DFT results

RPBE predicts that a single Mo adatom on the Co_0.75Ge_0.25 top layer of Co(0001) (remark: not checked against measurements; functionals disagree on its spin; the added element's arrangement is assumed) has a lowest hopping diffusion barrier of 0.459 eV and an adatom–substrate atom exchange barrier of 0.679 eV.
HSE06 predicts that F on O's site next to Si on Zr's site in monoclinic ZrO2 [P21/c] (in its lowest form at each charge) (remark: not checked against measurements) has a change in charged-state formation energy at E$_F$ = VBM, q = -1, hydrostatic ΔV/V = -1.5% of 155 meV, a change in charged-state formation energy at E$_F$ = VBM, q = -1, hydrostatic ΔV/V = +1.5% of -140 meV, a change in defect formation energy at -2% biaxial strain in the (001) plane for charge state -1, with the Fermi level at the VBM of 120 meV, a change in defect formation energy at +2% biaxial strain in the (001) plane for charge state -1, with the Fermi level at the VBM of -255 meV, a strain-induced shift in formation energy for charge state q = -1 with E$_F$ at the valence band maximum, uniaxial stress along [100], ε = -1% of 96 meV and a strain-induced shift in formation energy for charge state q = -1 with E$_F$ at the valence band maximum, uniaxial stress along [100], ε = +1% of -102 meV.
LAK with a full core hole on r2SCAN geometries predicts that an O atom (neighbours Zn at 1.97 Å (which has 4 O), Zn at 2.04 Å (3 O), Zn at 2.07 Å (4 O), In at 2.13 Å (5 O); 2.78 Å from the defect) at an O vacancy (charge 0; the missing O was bonded to 1 Ga and 2 Zn; nearest metals Zn at 1.6 Å, Ga at 1.7 Å, Zn at 1.8 Å, Zn at 2.7 Å and Zn at 3.3 Å) in amorphous-phase InGaZnO$_4$ (remark: such values missed their lab check; a learned potential made the glass) has an oxygen K-edge absorption threshold shift ΔE relative to the same atom in the absence of the defect of 0.07 eV and a centre-of-gravity shift of the O K-edge absorption spectrum with respect to the same atom in the defect-free cell of -0.06 eV.
PBEsol gives a 5-atom Co cluster on Rh(111) (lowest flat-lying form) a min. d(Co–Co), intracluster of 2.33 Å, a shortest distance to a surface Rh atom of 2.38 Å, a Σq_Bader over the cluster atoms of 0.91 e, a Hirshfeld net spin population N↑ − N↓ of the cluster of 10.1 Bohr magnetons and an adhesion energy of the cluster to the support, without cluster relaxation energy (positive = attractive) of 12.46 eV.